r2SCAN+rVV10 predicts that a C atom (in C2H5Zn; bonded to 3 H and C) of the adsorbed product of the step ZnEt2 → ZnEt* + Et* on unfunctionalized (10-10) face of ZnO in the wurtzite structure (coverage 0.75 per nm²) (remark: the product may have lower forms) has a shortest C–H bond of 1.09 Å, a C-H bond length (max) of 1.10 Å, a bond distance R(C–C) of 1.53 Å and a height relative to the topmost heavy atom of the surface before adsorption of 2.5 Å.
r2SCAN on HSE06 geometries predicts that a Sr-for-Zr substitution neighboring a Ge-for-Zr substitution (Sr_Zr–Ge_Zr) in monoclinic ZrO2 (space group P2_1/c, monoclinic) (charge -1, spin 1/2, about C1 symmetry, nucleus: O with 3 Zr at 2.06 to 2.14 Å, 2.71 Å from the atom with the most spin) (remark: this charge is never the stable one) has an electric quadrupole interaction constant eQV_zz/h of O-17 of -0.43 MHz and a site spin magnetisation (Voronoi-cell integration) of 0.022 electrons.
HISS predicts that an N vacancy near the interface of SiO2 on the polar faces of Al0.25Ga0.75N (3.2 Å into the Al0.25Ga0.75N from interface 2, the N face, (000-1), of Al0.25Ga0.75N against SiO2, at a site bonded to 2 Al + 2 Ga, Fermi level at the VBM of Al0.25Ga0.75N, against N2 molecules) (remark: one site in one model; not checked against measurements) has a defect formation energy E_f for q = -1 of 9.13 eV.
LAK on r2SCAN geometries predicts that GaP (F-43m) with Se on 6.25% of the P sites (1.5×10²¹ cm⁻³) (periodic array of neutral dopants, at the undoped r2SCAN lattice, no spin-orbit coupling) (remark: the same calculation in HSE06 missed its lab check; the sampled k-points may miss some valleys) has a Drude effective mass of the pure host with as many conduction electrons on a homogeneous positive background of 0.431 m_0 and an unscreened ħω_p (undoped host, same electron count, jellium background) of 2.22 eV.
HISS gives a Cd-for-Ga substitution (Cd_Ga) in β-Ga2O3 (on the Ga site with 6 O neighbours at a mean 2.00 Å, net spin 2 μB at charge +1 and 1 μB at charge 0) (remark: the carrier moves to other atoms on the way, and a lower barrier may exist; the host also self-traps holes; such barriers missed their lab check, and real ones can be far lower) a classical hole capture barrier at charge 0 from the configuration coordinate diagram of 0.01 eV and a hole capture barrier from Marcus theory (initial charge state 0) of 0.00 eV.
optB88-vdW//rev-vdW-DF2 predicts that atomic Al adsorbed on Al-terminated Al3Ti(110) precovered with 5.7 Al(CH3) per nm² (1.4 nm² cell) (remark: the same calculation in rev-vdW-DF2 missed its lab check on clean surfaces; the layer rearranges into a lower form than its reference; the search may have missed a lower arrangement of the layer) has a ΔE_form vs. Al(s) of -0.19 eV and a coverage-induced change in adsorption energy from the clean surface (positive if weaker) of -0.19 eV.
RPBE//rev-vdW-DF2 gives the reaction Cu(P(CH3)3)Cp(g) + 5/18 Al(C2H5)3(g) → Cu(s) + 5/18 Al(C2H5)2Cp(g) + 5/6 CpH(g) + P(CH3)3(g) (remark: this method missed its lab check, putting depositions too far uphill) a ΔE_rxn (electronic) of -0.12 eV, a free energy of reaction, ΔGr, at 200 °C and a partial pressure of 1 bar for each gas of -0.66 eV, a free energy of reaction, ΔGr, at 300 °C and a partial pressure of 1 bar for each gas of -0.75 eV and a free energy of reaction, ΔGr, at 400 °C and a partial pressure of 1 bar for each gas of -0.85 eV.
HISS predicts that a Zn-for-Si substitution (Zn_Si) in 3C-SiC (space group F-43m, cubic) (net spin 1 μB at charge -1 and 0 μB at charge -2) (remark: such values missed their lab check) has an emission FWHM at 0 K for electron capture in charge state -1 of 0.42 eV and an emission linewidth at 0 K for hole capture by the -2 charge state of 0.36 eV.
HSE06 ΔSCF predicts that an N atom (bonded to 3 Ga at 1.84 to 1.85 Å; 2.1 Å from the defect's centre; 6.1 Å into the GaN from the interface at the N face (000-1) of GaN) at a Ga vacancy (charge -3; 6.1 Å into the GaN from the interface at the Ga face (0001) of GaN) in a stack of Al2O3 layer on the (0001) surface of GaN (remark: atoms' shifts narrowly missed their lab check; one small model of the interface; the glass has partly ordered) has a ΔEB(N 1s) with respect to the mean EB inside the GaN without the defect of -2.44 eV.
r2SCAN meta-GGA predicts that fcc Rh Σ5 (310)[001] symmetric tilt grain boundary with Mg segregant (substituting for Rh, 1.09 solute atoms per nm²) has a minimum Mg-Rh internuclear distance of 2.73 Å, a net atomic charge of the Mg solute from Bader analysis of 1.62 e and an additional expansion perpendicular to the boundary plane vs. the clean boundary of 0.01 Å.
r2SCAN+rVV10 predicts that antipolar orthorhombic (Pbca) HfO2 with Ho on 12.5% of the cation sites and compensating vacancies on 3.12% of the O sites (stress-free, one quasi-random Hf28Ho4O62 cell) (remark: not checked against measurements) has an energy referenced to the polar Pca21 structure of -4.8 meV per formula unit.
HSE06 (partly with r2SCAN force constants) + T-matrix and Boltzmann transport predicts that interstitial Fe in zinc-blende ZnSe (space group F-43m) (charge +1, 3 unpaired electrons, no free-carrier scattering, 1e20 defects/cm³) (remark: the same calculation in r2SCAN missed its lab check on dopants that give free carriers; the defect's scattering is probably a little low; leaves out scattering by the defect's spin or reorientation) has a lattice thermal conductivity κL at 300 K with the defect modeled as a massless force-constant perturbation of 14.3 W/m-K.
harmonic transition-state theory on r2SCAN+rVV10//rev-vdW-DF2 gives the step Ir(1,5-COD)(Cp)* + O* ⟶ Ir(cyclo[CCH2CH2CHCHCH2CH2CH])(Cp)* + OH* on the (100) surface of Ir (cod: 1,5-cyclooctadiene) (remark: the same calculation in rev-vdW-DF2 missed its lab check on barriers; an adsorbate's ring lies on the surface, and has nearly left its metal; a lower path, on which other bonds change too, may exist; a much lower path may exist) a 300 °C reverse rate constant per site at unit coverages, log10(k/s⁻¹) of -34.8.
r2SCAN meta-GGA gives an In atom (bonded to 4 O; to 5 O without the defect; 2.35 Å from the defect) at an O vacancy (charge +2; the missing O was bonded to 3 In and 1 Zn; nearest metals In at 2.3 Å, In at 2.4 Å, In at 2.7 Å, Zn at 2.8 Å and Zn at 3.2 Å) in amorphous ternary oxide containing indium and zinc in a mole ratio of 1 to 5 (remark: such values missed their lab check, which had only other elements; a learned potential made the glass) a nuclear quadrupole interaction constant C_Q(¹¹⁵In) of -182 MHz and an electric field gradient asymmetry parameter of 0.39.
rev-vdW-DF2 gives the band of the N-H stretch of weakly hydrogen-bonded NH bonded to Hf and Si (one mode per cell) at the reacting site before the step N-Hf(NH2)(NMe2)2* + NH3 → N-Hf(NH2)2(NMe2)* + HNMe2 (earlier: Hf(NMe2)4 binds at N-H and loses NMe2 as HNMe2, then NH3 replaces the grafted group's NMe2 with NH2, releasing HNMe2) on NH2/NH-terminated β-Si3N4(0001) (6.0 NH2 nm⁻², 6.0 NH nm⁻²) (1.5 nm² cell) (remark: such values missed their lab check in r2SCAN+rVV10) a wave number (harmonic) of 3417 cm⁻¹.
a collision-limit estimate on CCSD(T)//PBE0-D3(BJ) gives the gas-phase reaction Ru(Me-amd)2(CO)2 → Ru(Me-amd)(CO)2 + Me-amd (Me-amd: N,N'-dimethylacetamidinato) (remark: not checked against measurements; the program warned about an electronic state) a log10 of the upper limit to the high-pressure-limit rate constant (s⁻¹) at 200 °C of -13.8, a log10 of the upper limit to the high-pressure-limit rate constant (s⁻¹) at 300 °C of -7.6 and a log10 of the upper limit to the high-pressure-limit rate constant (s⁻¹) at 400 °C of -3.3.